According to r2SCAN, ZrGe2 (space group Cmcm) has a phonon-limited resistivity at room temperature along the most conductive direction (r2SCAN, with any spin-orbit correction) of 19.96 μΩ cm.

According to r2SCAN, ZrPd2 (space group I4/mmm) has an E_form of -0.8 eV per atom.